formula  symmetry  method  computed VBM–CBM gap [eV]
rhombohedral Sc₂C₃N₆  R32  GGA-PBEsol  2.84